First-principles data

hexagonal AuO2Pd (space group P6_3/mmc) was studied in r2SCAN, where its E_f equals 0.1 eV/atom.

Within PBEsol, monoclinic Hf2Nb2Si4TaTi (space group P2/m) is found to have a calculated bandgap of 0.0 eV.

Within PBEsol, Na4Ag2PSb (space group Amm2) is found to have a transverse elastic wave velocity in the polycrystal of 2.013 km s⁻¹ and a θD from elastic constants of 232.9 K.

orthorhombic As3BiGa4 (space group Amm2) was studied in PBE0, where its atomic volume equals 25 Å^3/atom.